Calculated properties

the B12Cr2MoNd3(010) surface in No. 12 was studied in r2SCAN meta-GGA, where its vacuum work function equals 2.73 eV.
Within r²SCAN+rVV10, BrCaCl4NaSn in No. 14 is found to have a shear modulus of elasticity of 10 GPa and a Young modulus of 24 GPa.
LiSn4 in P-6m2 was studied in r2SCAN meta-GGA, where its total magnetic moment per atom equals 0.00 μB/atom.
Rb2LiYCl6 in Fm-3m was studied in r²SCAN+rVV10, where its shear modulus of elasticity equals 15 GPa and its Young modulus equals 37 GPa.
Tl2PdAs4Se6S2 in Cm was studied in r²SCAN+rVV10, where its r2SCAN-BTE κ_l ∥ a at 300 K equals 0.18 W/(m K), its lattice thermal cond. κ_latt ∥ b (T = 300 K, r2SCAN, Boltzmann eq.) equals 0.29 W/(m K), its lattice contribution to the c-axis thermal conductivity at 300 K from Boltzmann transport theory at the r2SCAN level equals 0.37 W/(m K), its cutoff MFP giving half of the total lattice thermal conductivity at 300 K by the BTE with the r2SCAN meta-GGA equals 2.0 nm, its Tr(κ_L)/3 of the isotopically pure material at 300 K (BTE, r2SCAN functional) equals 0.28 W/(m K) and its four-phonon contribution to the total scattering rate of heat-carrying phonons at 300 K (BTE, r2SCAN) equals 21.4 %.
Within r2SCAN meta-GGA, CMgZn in No. 216 is found to have a calculated direct band gap of 0.98 eV.
Within perturbation theory (r²SCAN), In3SbTe3 in No. 8 (temperature: 600, bands: hse06, carriers: holes, doping: 19) is found to have an electronic dielectric constant supplied to AMSET of 10.2.
Pu2C3-type C3Th2 was studied in r²SCAN, for the best-conducting or the mean polarisation (remark: above a zero of ε1 at 0.24 eV that is too damped to count), where its lowest plasmon energy for the most conductive or the average polarisation equals 15.22 eV.
Cs3CuO3 in No. 2 (temperature: 300) was studied in r²SCAN+U, where its r²SCAN+U Boltzmann transport lattice thermal conductivity κ_lat along [001] at 300 K equals 0.78 W/(m K).
CsZn2Sb2 in I4/mmm (spin-orbit: if heavy) was studied in Ziman's formula (on r²SCAN's electron-phonon coupling, with PBEsol's spin-orbit correction), where its r2SCAN phonon-limited temperature coefficient of resistivity α at 300 K with any correction for spin-orbit coupling equals 0.341 % per K.
CeHf7O16 in P1 was studied in r2SCAN meta-GGA, where its heat of formation equals -3.76 eV/atom.
Within HSE06 hybrid DFT, wurtzite CSi is found to have a calculated electronic band gap of 3.17 eV. Measurements on it find a band gap of 3.2 eV (2H).
beta-B4BaO7 was studied in r2SCAN meta-GGA, where its total magnetic moment per atom equals 0.00 μB/atom.
AcN in P63mc was studied in r2SCAN meta-GGA, where its shear modulus of elasticity equals 18 GPa and its Young modulus equals 50.2 GPa.
Cd4Ge2MgSe3Te4 in No. 156 was studied in r2SCAN meta-GGA, where its high-frequency dielectric constant ε_∞ (r2SCAN) equals 11.04.
As3Li3Mg2Zn in No. 156 was studied in r2SCAN meta-GGA, where its mass density equals 3.55 g/cm³ and its crystal binding energy relative to isolated atoms equals 2.82 eV/atom.